Simulation summary

- beta-InSe (P63/mmc), N on Se's site: r2SCAN+rVV10 with HSE06 band edges N_unpaired (q = 0) 1, N_unpaired (q = -1) 0.00
- BaZnBO3F (P-6), La(Ba) center: r2SCAN with HSE06 band edges (remark: further charges may be stable) N_unpaired (q = +1) 0.00, N_unpaired (q = 0) 1
- fergusonite LuNbO4 (C2/c), W on Nb's site: r2SCAN with HSE06 band edges N_unpaired (q = +1) 0.00, N_unpaired (q = 0) 1, N_unpaired (q = -1) 2
- Mg2TiO4 (P4122), F on O's site, site 8d at 0.03 0.26 0.75: r2SCAN with HSE06 band edges (remark: further charges may be stable) N_unpaired (q = +1) 0.00, N_unpaired (q = 0) 1
- chalcopyrite AlAgTe2, I(Te) center: r2SCAN+rVV10 with HSE06 band edges N_unpaired (q = +1) 0.00, N_unpaired (q = 0) 1, N_unpaired (q = -1) 0.00
- Y2WO6 (P212121), Zr on Y's site, site 4a at 0.02 0.1 0.47: r2SCAN with HSE06 band edges (remark: further charges may be stable) N_unpaired (q = +1) 0.00, N_unpaired (q = 0) 1
- BiI3 (P-31m), interstitial Cu: r2SCAN+rVV10 with HSE06 band edges N_unpaired (q = +2) 1, N_unpaired (q = +1) 0.00, N_unpaired (q = 0) 1, N_unpaired (q = -1) 0.00
- V2Ta2BaO11 (R-3m), Vac(O) center, 9d: 0.5, 0, 0.5: r2SCAN with HSE06 band edges (remark: further charges may be stable; By its imaginary polar vibration the perfect crystal would distort at 0 K, and these numbers are for the undistorted form) N_unpaired (q = +2) 0.00, N_unpaired (q = +1) 1
- Mo3InLiO8 (P3m1), V(O) center, 3d position, fractional coordinates 0.16, 0.84, 0.78: r2SCAN with HSE06 band edges N_unpaired (q = +2) 0.00, N_unpaired (q = +1) 1, N_unpaired (q = 0) 0.00, N_unpaired (q = -1) 1
- Ag2Cd3P10 (R3m), P vacancy, site 9b at 0.18 0.82 0.24: r2SCAN with HSE06 band edges N_unpaired (q = +1) 0.00, N_unpaired (q = 0) 1, N_unpaired (q = -1) 0.00
- stannite-type SnHgCu2Te4, Sb(Sn) center: r2SCAN+rVV10 with HSE06 band edges N_unpaired (q = +1) 0.00, N_unpaired (q = 0) 1
- LiSbF6 (R-3), interstitial Li: r2SCAN with HSE06 band edges (remark: further charges may be stable) N_unpaired (q = +1) 0.00, N_unpaired (q = 0) 1